According to HSE06-D3(BJ)//r2SCAN+rVV10, the reaction O-H* + HfCl4 → O-HfCl3* + HCl at a full inhibitor layer of phenylphosphonic acid (bound by PhPO3H2 + OH* → PC6H5O3* + H* + H2O; 3.3 per nm²), less one molecule per cell, on amorphous HfO2 surface bearing 6.7 OH groups per nm² (in-plane cell area 1.19 nm²) (remark: not checked against measurements; from a constrained structure, not a true saddle; one patch of a glass that a learned potential made; the true top may be higher) has a TS energy relative to separated reactants of -0.39 eV, a barrier height measured from the adsorbed state of 1.27 eV and an increase in TS energy caused by the inhibitor, relative to the uninhibited surface, each at its best site of 1.38 eV.
According to transition-state theory on rev-vdW-DF2//r2SCAN+rVV10, the reaction [C4H9S]* + Co(CO)3(NO) → [C4H9S]Co(CO)2(NO)* + CO at a full inhibitor layer of butanethiol (bound by BuSH → C4H9S* + ½ H2; 6.1 per nm²), less one molecule per cell, on pristine Cu(111) (supercell area 1.48 nm², p_gas = 10 Pa) (remark: not checked against measurements; the top may be a constrained point on the way into the layer; with estimated vibrations) has a log10(net TOF / s⁻¹) at 150 °C, without competing reactions of -13.2, a log10(net TOF / s⁻¹) at 250 °C, without competing reactions of -10.7 and a log10(net TOF / s⁻¹) at 350 °C, without competing reactions of -9.0.
According to r2SCAN+rVV10, H2 adsorbed on a full inhibitor layer of aniline (bound by aniline → C6H6N* + H*; 1.4 per nm²) on dried amorphous SiO2, with strained, exposed Si and 1.4 free OH per nm² (1.45 nm² cell) (remark: one patch of a glass that a learned potential made; the slab has a lower form) has a d_min(H_molecule–O_surface) of 2.62 Å and a sum of the Bader net atomic charges over the adsorbed molecule of 0.00 e.
According to optB88-vdW//r2SCAN+rVV10, the reaction [C6H6N]* + GaMe3 → Me* + [C6H6N]GaMe2 (GaMe3 = trimethylgallium) at a full inhibitor layer of aniline (bound by aniline → C6H6N* + ½ H2; 4.5 per nm²) on TiN (100), bare (in-plane cell area 1.78 nm²) (remark: not checked against measurements; a higher saddle may lie on the way; from a constrained structure, not a true saddle) has a TS energy relative to separated reactants of 2.03 eV and a barrier height measured from the adsorbed state of 2.58 eV.